DFT results

Neutral antisite S on the W sublattice (3-fold site) in ordered WVS2.5Te1.5 in Pm (24-atom cell, μ_i = μ_i(pure element)) was studied in LDA (remark: doubtful: it includes the strain energy of another functional's geometry), where its formation energy equals 2.25 eV.